Calculated properties

wurtzite GaN [P63mc], interstitial H, charge -1, C3v symmetry, local vibrational mode: the highest of 2, 2-fold degenerate by RPBE at r2SCAN's lattice -> harmonic vibrational frequency 1425 cm⁻¹
free pair of neutral gallium and rhodium atoms, most stable electronic state found, E = 0 for the dissociated atoms by scalar-relativistic r2SCAN (remark: not checked against measurements) -> pair potential V(r) at r = 1.3 Å 34.75 eV, pair potential V(r) at r = 1.4 Å 20.30 eV, pair potential V(r) at r = 1.5 Å 11.17 eV, pair potential V(r) at r = 1.6 Å 5.427 eV, pair potential V(r) at r = 1.8 Å -0.334 eV, pair potential V(r) at r = 2 Å -2.277 eV
reaction Mo(N(CH3)2)2* + H* → Mo(N(CH3)2)* + HN(CH3)2* on Mo(321) by harmonic transition-state theory on RPBE//rev-vdW-DF2 (remark: the saddle is only one stage's, and another may be higher; DFT didn't follow the whole path) -> lg(kf/s⁻¹) at 200 °C, site-normalised, unit coverages -3.4, lg(kf/s⁻¹) at 300 °C, site-normalised, unit coverages -0.6, lg(kf/s⁻¹) at 400 °C, site-normalised, unit coverages 1.5, log10 of the reverse reaction rate per site in s⁻¹ at unit coverages and 300 °C 2.8
CH3C(O)CHC(CH2)O* → CH3C(CH)O* + CH2CO* on Cu(111) by optB88-vdW//rev-vdW-DF2 (remark: the same calculation in rev-vdW-DF2 missed its lab check; the top lies below the separated reactants or products) -> reaction barrier measured from the adsorbed reactant 1.29 eV
gaseous ReO2Br⁺, doublet, cation of: bromodioxorhenium by ωB97X-D3(BJ) -> Hirshfeld charge of the rhenium atom 1.01 e, q_Hirshfeld per O atom -0.12 e, Hirshfeld charge of the bromine atom 0.22 e, Hirshfeld spin density on Re 0.89, Hirshfeld ρs per O atom 0.04, Hirshfeld spin density on Br 0.03
gaseous NiO2, name: nickel dioxide by PBE0-D3(BJ)//ωB97X-D3(BJ) (remark: a ground state's spin is unsure) -> adiabatic ionization energy 10.63 eV
amorphous form of Ga2O3, O atom (of a hydroxyl; neighbours Ga at 2.00 Å (which has 6 O), Ga at 2.00 Å (5 O), Ga at 2.32 Å (5 O); H at 1.006 Å; 1.01 Å from the defect) at interstitial H (charge +1; as a hydroxyl; nearest metals Ga at 2.4 Å, Ga at 2.5 Å, Ga at 2.6 Å, Ga at 2.6 Å and Ga at 2.7 Å) by HSE06 on r2SCAN geometries (remark: such values missed their lab check; a learned potential made the glass) -> ¹⁷O quadrupolar coupling constant C_Q -3.15 MHz, asymmetry parameter η of the electric field gradient tensor 0.33
clean (100)-oriented TiN surface, reaction HfCp(NMe2)3 → Hf(C5H5)(NMe2)2* + NMe2* (HfCp(NMe2)3 = (cyclopentadienyl)tris(dimethylamido)hafnium), lateral cell area: 1.16 nm² by rev-vdW-DF2//r2SCAN+rVV10 (remark: r2SCAN+rVV10 missed its lab check on barriers; a higher saddle may lie on the way; crowded by its periodic images) -> surface reaction barrier starting from the adsorbed state 0.88 eV, ETS relative to the separated reactants -0.77 eV
Hf-substituted anatase TiO2 (6 Hf on Ti sites per 8 formula units), one SQS supercell relaxed to zero stress, C2/m symmetry, parent anatase axes, a ≤ b by PBEsol on r2SCAN+rVV10 geometries (remark: this method missed its lab check) -> aa component of the electronic dielectric tensor 4.79, clamped-ion permittivity along the b axis 4.75, c-axis electronic dielectric constant 4.51
rhodium aluminide [Pm-3m], free-standing wire, 0.96 nm across and running along [111],, 28 atoms/cell, cell formula Al14Rh14, 300 K, I ∥ wire axis by PBEsol + non-self-consistent spin-orbit coupling on rescaled r2SCAN geometries (remark: not checked against measurements) -> ballistic conductance 5.02 G₀, conductance per unit cross-section in the ballistic limit 0.544 ×10¹⁵ S/m², ballistic conductance per unit area normalised by its bulk value 1.27, relative conductivity σ/σ_bulk (constant-τ approximation, same τ for both) 0.338
bare monoclinic WO3(001) substrate, ordered monolayer of the phosphonic acid C12H11O3P (R-PO(OH)2 → RPO3H* + H*, R = biphenyl-4-yl, H* on a surface anion) by optB88-vdW on rev-vdW-DF2 geometries (remark: this kind of calculation missed its lab check; at one density or more, protons moved, so the layer isn't quite the equation's product) -> preferred areal density based on per-molecule energy (1.84 versus 3.69) 3.69 molecules/nm²
the reaction Si3H8* + Cl* → SiH3SiH2SiH2* + HCl* on Si-terminated MnP-type RhSi(011) (axes b < a < c) by RPBE//rev-vdW-DF2 (remark: only an estimate, as no saddle converged) -> activation barrier from reactants adsorbed at infinite separation 1.25 eV
polar orthorhombic (space group No. 29) ZrO2 with Al on 6.25% of cation sites, compensating V_O on 1.56% and uncompensated V_O on 3.12% of O sites, stress-free, Zr30Al2O61 SQS supercell, one configuration by r2SCAN+rVV10 (remark: not checked against measurements) -> lattice constant a 5.244 Å, b-axis lattice constant 5.035 Å, lattice constant c 5.045 Å
vacuum-separated HfO2 (111) slab containing 2 cation planes and constructed from the non-centrosymmetric orthorhombic structure (space group Pca2_1), c-axis polarization, per 45 Å² cell: 1 extra OH⁻ on the positive side, 1 extra H⁺ on the negative side by r2SCAN+rVV10 (remark: not checked against measurements) -> mean cation–anion bond length in cation layer 1 (numbered from the positively polarized face) 2.112 Å, mean cation–anion bond length in cation layer 2 (numbered from the positively polarized face) 2.107 Å
a-SiO2 surface at a coverage of 4.1 OH/nm², band of the Hf-N stretch of N bonded to two C and Hf (mixed with the rock of CH3 bonded to C; 2 modes per cell) at the reacting site after the step O-H* + O-Hf(NEtMe)3* → (O)2Hf(NEtMe)2* + HNEtMe (earlier: Hf(NEtMe)4 binds at O-H and loses NEtMe as HNEtMe), lateral cell size 1.5 nm² by r2SCAN+rVV10 (remark: such values missed their lab check in r2SCAN+rVV10; one small patch, and a learned potential made the glass; the product may have lower forms) -> lowest harmonic frequency in the band 577 cm⁻¹, upper end of the band's harmonic frequency range 587 cm⁻¹, ν̃_harm (E ⊥ surface) 577 cm⁻¹, harmonic wavenumber for an electric field parallel to the surface 585 cm⁻¹
substitutional fluorine impurity (F_O) in amorphous In-Ga-Zn-O of composition In:Ga:Zn = 2:3:1, in place of an O atom that had two Ga neighbors at 1.84 and 1.85 Å and one In neighbor at 2.16 Å by r²SCAN (remark: a learned potential made the glass; not checked against measurements; one site in one model) -> reaction energy for filling the oxygen vacancy with ½F2 (charge state 0 → +1, Fermi level at the CBM, negative if favorable) -4.56 eV, reaction energy for filling the oxygen vacancy with ½F2 (charge state +2 → +1, Fermi level at the CBM, negative if favorable) -4.65 eV